With HSE06 ΔSCF on r²SCAN+rVV10 geometries, we obtain for a Ti atom (in C12H21O2Ti; bonded to 2 O and 5 C, and to O of the surface) of the adsorbed product of the step O-H* + Ti(C5Me5)(OMe)3 → O-Ti(C5Me5)(OMe)2* + MeOH on hydroxylated anatase TiO2(001), with 4.7 terminal OH per nm² (coverage 0.78 per nm²) (remark: its lab check passed, but had no case like this; the real surface's full reconstruction is left out; the product may have lower forms; less sure for a transition metal in a compound) a ΔEB(Ti 2p3/2) relative to the substrate line of -1.88 eV.
Calculations on a Ti atom (in I3Ti; bonded to 3 I, and to 3 N of the surface) of the adsorbed product of the step N-H* + TiI4 → N-TiI3* + HI on TiN(111) slab capped by a complete layer of NH in place of the next N plane (adsorption density 1.08 nm⁻²) with RPBE ΔSCF on r²SCAN+rVV10 geometries (remark: its lab check passed, but had no case like this; an idealized termination; the product may have lower forms; less sure for a transition metal in a compound) yield a ΔEB(Ti 2p3/2) relative to the substrate line of 0.58 eV.